Simulation summary

Q: What does r²SCAN give for SrGeN2 (space group C2/c)?
A: The effective mass of electrons at an angle of 4° to the normal of the ab plane is 0.89 m_0 and the electron mass transverse to that direction is 0.43 m_0.

Task: estimate the r²SCAN shifted to the HSE06 gap result for SrNbO2N (space group I4/mcm).
Answer: long-wavelength refractive index 2.74, electronic part of the relative permittivity (ε_el) 7.53, refractive index n (λ = 589 nm) 3.24, birefringence Δn at long wavelengths 0.909, birefringence at 589 nm 2.073 and optical absorption edge at 1 μm⁻¹ (direct transitions only) 1.67 eV

Q: What does r²SCAN give for BiSnPd₂ (space group Pmmn)?
A: The ρλ along the worst axis is 14.1 ×10⁻¹⁶ Ω m².

Task: estimate the r²SCAN result for Fe₂Rb₃S₄ (space group Pnma).
Answer: T_N 97 K, mean-field transition temperature T_MF 971 K, paramagnetic Curie–Weiss temperature -382 K, magnon bandwidth 121 meV, spin-wave velocity v_sw (maximum) 34 km/s and magnon velocity (minimum) 6.8 km/s